DFT results

VRhSb (vanadium rhodium antimonide) [F4̄3m], 2.5 GPa; SCAN; density of electronic states g(E) within roughly 0.2 eV on either side of the Fermi level: 0.633 states/eV per atom; average Fermi velocity: 2.192 10⁵ m/s; spin polarization near the Fermi level: 99.98 %; max. atomic spin moment ms: 1.163 μB
Hf-Zr-Mo-Rh compound HfZrMoRh [P4mm]; mBEEF; density of electronic states g(E) within roughly 0.2 eV on either side of the Fermi level: 0.812 states/eV per atom; average Fermi velocity: 3.389 10⁵ m/s
BaPd₂P₄ (barium palladium phosphide) [I4/mmm]; WC; density of electronic states g(E) within roughly 0.2 eV on either side of the Fermi level: 0.285 states/eV per atom
Pt-Ag compound PtAg [Pmmn]; PBEsol; density of electronic states g(E) within roughly 0.2 eV on either side of the Fermi level: 0.433 states/eV per atom; average Fermi velocity: 7.200 10⁵ m/s; directionally averaged bare plasma frequency: 6.809 eV; orientation-averaged ρλ product: 8.687 10⁻¹⁶ Ω m²
WMo2 [Fd-3m]; PBEsol; density of electronic states g(E) within roughly 0.2 eV on either side of the Fermi level: 1.262 states/eV per atom
SrAl2GaSi [I4mm]; LDA+U; density of electronic states g(E) within roughly 0.2 eV on either side of the Fermi level: 0.460 states/eV per atom
Nb-Mo-Au compound Nb₂MoAu [Fm3̄m]; LDA; density of electronic states g(E) within roughly 0.2 eV on either side of the Fermi level: 0.985 states/eV per atom; average Fermi velocity: 3.341 10⁵ m/s
TaV2Ru [F-43m]; HSE06; density of electronic states g(E) within roughly 0.2 eV on either side of the Fermi level: 0.554 states/eV per atom; average Fermi velocity: 5.014 10⁵ m/s
CeFeGe3 [I4mm], -2% uniaxial strain along [001]; PBEsol (remark: doubtful: the average over energy may be far from the value at the Fermi level itself, and can even change the other way); density of electronic states g(E) within roughly 0.2 eV on either side of the Fermi level: 1.084 states/eV per atom
Ti-Zr-In compound TiZrIn [I4mm]; HSE06; density of electronic states g(E) within roughly 0.2 eV on either side of the Fermi level: 0.481 states/eV per atom; average Fermi velocity: 4.424 10⁵ m/s
Mg-Rh-Pd compound Mg₄RhPd [P4/mmm]; AM05; density of electronic states g(E) within roughly 0.2 eV on either side of the Fermi level: 0.356 states/eV per atom
YRuP (yttrium ruthenium phosphide) [P6̄2m]; PBEsol; density of electronic states g(E) within roughly 0.2 eV on either side of the Fermi level: 0.298 states/eV per atom; Voigt–Reuss–Hill shear modulus: 90.27 GPa; polycrystalline Young's modulus (Hill): 228.8 GPa; C11: 267.6 GPa; C12: 101.4 GPa; C13: 113.7 GPa